First-principles data

Compound; System; Theory; Remark; Isotropic ⁶⁹Ga hyperfine coupling [MHz]; Principal ⁶⁹Ga hyperfine value (smallest in size) [MHz]; Principal ⁶⁹Ga hyperfine value (middle in size) [MHz]; Principal ⁶⁹Ga hyperfine value (largest in size) [MHz]
amorphous Ga-Zn-O with Ga:Zn = 2:1; "Ga atom (neighbours O at 1.84, 1.87, 1.89 and 1.89 Å; nearest metal Ga at 3.14 Å; 2.99 Å from the defect) at an O vacancy holding one H (charge 0; as H on metal; the missing O was bonded to 2 Ga and 1 Zn; nearest metals Ga at 1.6 Å, Zn at 1.8 Å, Ga at 3.0 Å, Zn at 3.3 Å and Ga at 3.4 Å)"; r2SCAN; "not checked against measurements; a learned potential made the glass; this method's Ga and In couplings were 30 to 70% too small in two measured radicals; the isotropic part lacks core polarization; this form is never the stable one in HSE06"; 93.0; 88.0; 89.0; 101